Calculated properties

According to r²SCAN+rVV10, the point defect H_i^0 in Ta2VO6 (P-31m) (27-atom host supercell) has a total spin moment ms of the cell of 8 μ_B and a largest local magnetic moment (spin contribution) of 2.565 μ_B. At the HSE06 hybrid DFT level, the point defect In_Ti^0 (next to 4 In and 4 Ti) in Ti3In (Fm-3m) (32-atom host supercell) (remark: doubtful) shows a total spin moment ms of the cell of 21.64 μ_B. According to DFT (PBEsol), the point defect Va_O^0 (next to 1 Sc and 1 Ti) in Ba3ScTi2O9 (P-3m1) (30-atom host supercell) (remark: doubtful) has a total spin moment ms of the cell of 0.000 μ_B. At the MS1 level, the point defect Va_Ba^0 in BaTi5O11 (P21/c) (68-atom host supercell) (remark: doubtful) shows a total spin moment ms of the cell of 2 μ_B. According to optB88-vdW, the point defect Sn_Sb (site 2 of 2) in B5P2AsSb2 (R3m) (1/6 substitution) (remark: doubtful) has a total spin moment ms of the cell of 0.000 μ_B and a largest local magnetic moment (spin contribution) of 0.000 μ_B. At the DFT (PBEsol) level, the point defect Va_Mn^0 in RbMnCl3 (Pm-3m) (40-atom host supercell) shows a total spin moment ms of the cell of 3 μ_B and a largest local magnetic moment (spin contribution) of 4.309 μ_B. According to r2SCAN meta-GGA, the point defect Cl_C in AgBC4N4 (P-43m) (1/12 substitution) has a total spin moment ms of the cell of 1 μ_B and a largest local magnetic moment (spin contribution) of 0.619 μ_B. According to rVV10, the point defect Va_Br^0 in Li2PdBr6 (P-31m) (27-atom host supercell) has a total spin moment ms of the cell of 1 μ_B and a largest local magnetic moment (spin contribution) of 0.398 μ_B.